{"formula": "Ga4N3As", "sg": "P3m1", "xc": "MS-PBEl", "density of states within about 0.2 eV of the Fermi level [states/eV per atom]": 0.100}
{"formula": "orthorhombic intermetallic WMoAl2", "sg": "Pmmm", "xc": "DFT (LDA)", "density of states within about 0.2 eV of the Fermi level [states/eV per atom]": 0.618}
{"formula": "ScMo5", "sg": "C2/m", "case": "at 3 GPa", "xc": "r²SCAN+D3(BJ)", "density of states within about 0.2 eV of the Fermi level [states/eV per atom]": 0.633}
{"formula": "L12 Pt3Co", "case": "applied [110]–[001] shear of +1.2%", "xc": "TPSS", "density of states within about 0.2 eV of the Fermi level [states/eV per atom]": 1.050, "mean Fermi velocity [10⁵ m/s]": 3.511, "spin polarisation near the Fermi level [%]": -20.67, "largest spin moment on one atom [μB]": 2.048, "energy relative to the unstrained cell [meV/atom]": 0.841, "shear stress [GPa]": 1.551, "expt.": "unstrained Pt3Co (Cu3Au type, Pm-3m): ordered moment 1.64 μB (for Co, atomically ordered)"}
{"formula": "SrCaPt3Zn", "sg": "R3m", "case": "+1.5% uniaxial strain along [1-100]", "xc": "PBEsol+SOC", "density of states within about 0.2 eV of the Fermi level [states/eV per atom]": 0.293}
{"formula": "rhombohedral AlAsTe2", "sg": "R3m", "case": "keeping the TlAsTe2 lattice", "xc": "DFT (LDA)", "density of states within about 0.2 eV of the Fermi level [states/eV per atom]": 0.193, "mean Fermi velocity [10⁵ m/s]": 4.784}
{"formula": "orthorhombic Sn3SiGe4", "sg": "Amm2", "xc": "hybrid DFT (HSE06)", "density of states within about 0.2 eV of the Fermi level [states/eV per atom]": 0.025}
{"formula": "orthorhombic hafnium germanide (HfGe)", "sg": "Cmcm", "xc": "DFT (LDA)", "density of states within about 0.2 eV of the Fermi level [states/eV per atom]": 0.348}
{"formula": "V4SnN2Se", "sg": "P-6m2", "xc": "MS2", "density of states within about 0.2 eV of the Fermi level [states/eV per atom]": 0.524, "spin polarisation near the Fermi level [%]": 17.78, "largest spin moment on one atom [μB]": 0.731}
{"formula": "rhombohedral calcium nickel arsenide (Ca2Ni3As)", "sg": "R-3m", "case": "keeping the Ca2Rh3As lattice", "xc": "DFT-PBEsol", "density of states within about 0.2 eV of the Fermi level [states/eV per atom]": 0.630}
{"formula": "orthorhombic intermetallic PdAg", "sg": "Pmmn", "xc": "DFT (LDA)", "density of states within about 0.2 eV of the Fermi level [states/eV per atom]": 0.545, "mean Fermi velocity [10⁵ m/s]": 4.404}
{"formula": "tetragonal silver bismuth sulfide (Ag3BiS4)", "sg": "I-42m", "xc": "TM", "density of states within about 0.2 eV of the Fermi level [states/eV per atom]": 0.483}